Computed values

rubidium fluoroborate in I41/amd by DFT (r2SCAN) -> crystallographic density Dx 3.22 g/cm³, energy above the lowest-energy combination of other phases -288 meV atom⁻¹, cohesive energy (E_coh) 4.96 eV per atom
HfCo2Si2 in I4/mmm by DFT (PBE) -> crystallographic density Dx 8.75 g/cm³, energy above the lowest-energy combination of other phases 0 meV atom⁻¹, cohesive energy (E_coh) 5.87 eV per atom, density of states at the Fermi energy 0.50 per eV per atom
PdTlPb in P4/mbm, NSP calculation by r²SCAN+rVV10 -> crystallographic density Dx 12.76 g/cm³, cohesive energy (E_coh) 3.50 eV per atom, density of states at the Fermi energy 0.337 per eV per atom
Cs2YbCl4 in I4/mmm by r²SCAN+rVV10 -> crystallographic density Dx 3.97 g/cm³, energy above the lowest-energy combination of other phases 5 meV atom⁻¹, cohesive energy (E_coh) 3.82 eV per atom
Ra4SnSe2 in I41/amd by DFT (r2SCAN) -> crystallographic density Dx 5.99 g/cm³, cohesive energy (E_coh) 3.49 eV per atom
Na2LiSb in P63/mmc by r²SCAN+rVV10 -> crystallographic density Dx 2.86 g/cm³, energy above the lowest-energy combination of other phases 0 meV atom⁻¹, cohesive energy (E_coh) 2.30 eV per atom
Sc2NbWCN3 in P3m1 by DFT (r2SCAN) -> crystallographic density Dx 8.14 g/cm³, energy above the lowest-energy combination of other phases 82 meV atom⁻¹, cohesive energy (E_coh) 7.00 eV per atom, density of states at the Fermi energy 0.01 per eV per atom
KScSe2 in R-3m by DFT (PBE) -> crystallographic density Dx 3.78 g/cm³, cohesive energy (E_coh) 4.18 eV per atom
Li3GaB2O6 in I-42d by DFT (r2SCAN) -> crystallographic density Dx 3.46 g/cm³, energy above the lowest-energy combination of other phases 57 meV atom⁻¹, cohesive energy (E_coh) 5.47 eV per atom
KRu4O8 in I4/m by DFT (r2SCAN) -> crystallographic density Dx 6.17 g/cm³, energy above the lowest-energy combination of other phases -8 meV atom⁻¹, cohesive energy (E_coh) 5.01 eV per atom, density of states at the Fermi energy 0.30 per eV per atom
LiVO2 in Cm by DFT (r2SCAN) -> crystallographic density Dx 4.19 g/cm³, energy above the lowest-energy combination of other phases 107 meV atom⁻¹, cohesive energy (E_coh) 5.46 eV per atom [experimental value: LiVO2 (R-3m): density = 4.4 g/cm³]
Na3W2Mo2O13 in I4/mmm by DFT (r2SCAN) -> crystallographic density Dx 5.66 g/cm³, energy above the lowest-energy combination of other phases 39 meV atom⁻¹, cohesive energy (E_coh) 5.59 eV per atom, density of states at the Fermi energy 0.06 per eV per atom
RbSnF3 in R-3 by r²SCAN+rVV10 -> crystallographic density Dx 4.29 g/cm³, energy above the lowest-energy combination of other phases 33 meV atom⁻¹, cohesive energy (E_coh) 4.10 eV per atom
PdInGa in P4/nmm by DFT (r2SCAN) -> crystallographic density Dx 8.27 g/cm³, energy above the lowest-energy combination of other phases 35 meV atom⁻¹, cohesive energy (E_coh) 3.55 eV per atom, density of states at the Fermi energy 0.35 per eV per atom
Cs2HfSe3 in Cmcm by DFT (r2SCAN) -> crystallographic density Dx 5.01 g/cm³, cohesive energy (E_coh) 4.18 eV per atom
AuTe2Br in Cmcm by r²SCAN+D4 -> crystallographic density Dx 7.69 g/cm³, density of states at the Fermi energy 0.078 per eV per atom
Bi2Si2O7 in P-1, NSP calculation by DFT (PBE) -> crystallographic density Dx 6.23 g/cm³, cohesive energy (E_coh) 5.35 eV per atom
Hf3Ir2Pt7 in P4/mmm by DFT (r2SCAN) -> crystallographic density Dx 19.91 g/cm³, energy above the lowest-energy combination of other phases 5 meV atom⁻¹, cohesive energy (E_coh) 7.17 eV per atom, density of states at the Fermi energy 0.52 per eV per atom
ErAgTe2 in P3m1 by optB86b-vdW -> crystallographic density Dx 7.12 g/cm³, energy above the lowest-energy combination of other phases 48 meV atom⁻¹ [experimental value: density = 7.8 g/cm³ (trigonal, CuScS2 type, single crystal, X-ray)]
CoCrO3 in R-3 by r²SCAN+U -> crystallographic density Dx 5.79 g/cm³
Ni2Co2O5 in Cm by r²SCAN+U -> crystallographic density Dx 5.80 g/cm³, energy above the lowest-energy combination of other phases 89 meV atom⁻¹
Rb2Pt3Se4 in Fmmm by DFT (PBE) -> crystallographic density Dx 6.77 g/cm³, energy above the lowest-energy combination of other phases -2 meV atom⁻¹, cohesive energy (E_coh) 3.87 eV per atom
Ca5Rh9Si4 in P-6m2 by DFT (r2SCAN) -> crystallographic density Dx 6.80 g/cm³, energy above the lowest-energy combination of other phases 20 meV atom⁻¹, cohesive energy (E_coh) 5.14 eV per atom, density of states at the Fermi energy 0.44 per eV per atom
Lu2Pd4TlBi in P4/mmm by DFT (r2SCAN) -> crystallographic density Dx 12.75 g/cm³, energy above the lowest-energy combination of other phases 109 meV atom⁻¹, cohesive energy (E_coh) 4.39 eV per atom, density of states at the Fermi energy 0.31 per eV per atom
Cs3GaF6 in Fm-3m by DFT (PBE) -> crystallographic density Dx 4.42 g/cm³, cohesive energy (E_coh) 3.94 eV per atom
LiFePO4 in P4/n by r²SCAN+U+rVV10 -> crystallographic density Dx 2.72 g/cm³, energy above the lowest-energy combination of other phases 130 meV atom⁻¹ [experimental value: LiFePO4 (olivine, Pnma): density = 3.6 g/cm³ (theoretical density)]
cobalt(IV) fluoride in I4/m by r²SCAN+U -> crystallographic density Dx 3.56 g/cm³, energy above the lowest-energy combination of other phases 65 meV atom⁻¹
La2CoCrO6 in Fm-3m by DFT (r2SCAN) -> crystallographic density Dx 7.17 g/cm³, energy above the lowest-energy combination of other phases 35 meV atom⁻¹, cohesive energy (E_coh) 6.15 eV per atom
NaBa4Bi3O12 in Im-3m by DFT (r2SCAN) -> crystallographic density Dx 7.36 g/cm³, energy above the lowest-energy combination of other phases -35 meV atom⁻¹, cohesive energy (E_coh) 4.50 eV per atom
MgZr2In7 in P4/mmm by DFT (r2SCAN) -> crystallographic density Dx 7.48 g/cm³, cohesive energy (E_coh) 3.24 eV per atom, density of states at the Fermi energy 0.43 per eV per atom
SrMn2As2 in I4/mmm by r²SCAN+rVV10 -> crystallographic density Dx 5.38 g/cm³, energy above the lowest-energy combination of other phases -129 meV atom⁻¹, cohesive energy (E_coh) 3.93 eV per atom
K2ReI2Cl4 in I4/m by r²SCAN+rVV10 -> crystallographic density Dx 4.00 g/cm³, energy above the lowest-energy combination of other phases 17 meV atom⁻¹, cohesive energy (E_coh) 3.34 eV per atom